DFT results

[PET-MAD-S 1.6 (machine-learned potential)] VTi2C2Si (P-6m2): bulk modulus K = 182 GPa
[MACE-MPA-0 (machine-learned potential)] PbSr2GeO4 (Pmm2) (remark: doubtful: it relaxed to a cell whose proportions differ from the given one's by over 8%): bulk modulus K = 21 GPa
[PET-OMAD-S (machine-learned potential)] Ca4Sr2Ba2Si3Ge (I4mm): bulk modulus K = 31 GPa
[PBEsol] Sn3HgPb2Se6 (C2/m): bulk modulus K = 38 GPa
[PET-OMAD-S (machine-learned potential)] AlNiRuTi (P4mm): bulk modulus K = 182 GPa
[PBEsol] Li2AcAlSe3S (Cm): bulk modulus K = 52 GPa
[PBEsol] VZrN2 (P-6): bulk modulus K = 255 GPa
[rigid-ion Morse (force field)] BaGe2O5 (P-1): bulk modulus K = 100 GPa
[HSE06] MoNb5 (P4/mmm): bulk modulus K = 197 GPa
[BLYP] AlTl2KF6 (Fm-3m) (remark: doubtful: the cell is unstable against strain in DFT): bulk modulus K = 39 GPa
[PET-OMat-S (machine-learned potential)] ordered AlP0.75As0.25 (R3m): bulk modulus K = 78 GPa
[MACE-MPA-0 (machine-learned potential)] PtSrO3 (Cmcm): bulk modulus K = 129 GPa
[PET-MAD-S 1.6 (machine-learned potential)] ScInAl2N4 (P-4m2): bulk modulus K = 171 GPa
[r²SCAN] YRa2PO6 (Fm-3m): bulk modulus K = 158 GPa
[rVV10] ZnN2F2 (C2/m): bulk modulus K = 27 GPa
[SevenNet-l3i5 (machine-learned potential)] Fe8B3C (P422): bulk modulus K = 248 GPa
[PBEsol] CoKS2 (R3m): bulk modulus K = 75 GPa
[PBEsol] ordered AlAs0.4Sb0.6 (R-3m): bulk modulus K = 74 GPa
[PBEsol] SnCd5S5Te (P3m1): bulk modulus K = 71 GPa
[PBEsol] Cs2SeF4Cl2 (I4/m) (remark: doubtful: the result may have an error that comes from the set-up or the analysis): bulk modulus K = 3 GPa
[PBEsol] HfPdCu (I4mm): bulk modulus K = 168 GPa
[PBEsol] Al5Pt4Cu (P4/m): bulk modulus K = 181 GPa
[LDA] KSbS2 (P-3m1): bulk modulus K = 47 GPa
[rVV10] VHgBr4 (C2/m) (remark: not the ground state): bulk modulus K = 24 GPa
[PET-OMAD-S (machine-learned potential)] TiWRu4Al2 (P4/mmm): bulk modulus K = 233 GPa
[HSE06] Pb2Ni2BaO7 (I4/mmm) (remark: not the ground state): bulk modulus K = 138 GPa
[LDA] SnSr3Se4 (Pm-3m): bulk modulus K = 51 GPa
[PET-MAD-S 1.6 (machine-learned potential)] ZrHfCN (I41md): bulk modulus K = 208 GPa
[optB88-vdW] Na2LiSb (F-43m): bulk modulus K = 26 GPa
[PBEsol] Pd2InAu (Pmm2): bulk modulus K = 155 GPa
[MACE-MPA-0 (machine-learned potential)] NiNbSi (P-62m): bulk modulus K = 210 GPa
[PET-OMAD-S (machine-learned potential)] ordered LaP0.5As0.5 (R-3m): bulk modulus K = 71 GPa